Calculated properties

orthorhombic CrScZnS4 [Imma], calculated at 300 K | r²SCAN | frequency below which heat is carried in 100 nm grains (50%): 73 cm-1 | frequency below which heat is carried in 100 nm grains (90%): 187 cm-1
monoclinic PdP2O7 [P2_1/c], calculated at 600 K | r²SCAN | frequency below which heat is carried in 100 nm grains (50%): 66 cm-1 | frequency below which heat is carried in 100 nm grains (90%): 239 cm-1
monoclinic V2Ti3O9 [C2/c], calculated at 600 K | r2SCAN+U | frequency below which heat is carried in 100 nm grains (50%): 96 cm-1 | frequency below which heat is carried in 100 nm grains (90%): 292 cm-1
orthorhombic AlMgBO4 [Pnma], calculated at 300 K | r²SCAN | frequency below which heat is carried in 100 nm grains (50%): 165 cm-1 | frequency below which heat is carried in 100 nm grains (90%): 339 cm-1
triclinic CrZnP2O7 [P-1], calculated at 300 K | r2SCAN+U | frequency below which heat is carried in 100 nm grains (50%): 88 cm-1 | frequency below which heat is carried in 100 nm grains (90%): 298 cm-1
Y2ScAlO6 [P21/c], at 300 K | r²SCAN | frequency below which heat is carried in 100 nm grains (50%): 94 cm-1 | frequency below which heat is carried in 100 nm grains (90%): 318 cm-1
Zn4MnS5 [P3m1], at 600 K | r²SCAN | frequency below which heat is carried in 100 nm grains (50%): 63 cm-1 | frequency below which heat is carried in 100 nm grains (90%): 136 cm-1
AuScS2 [R-3m], at 600 K | r²SCAN | frequency below which heat is carried in 100 nm grains (50%): 67 cm-1 | frequency below which heat is carried in 100 nm grains (90%): 201 cm-1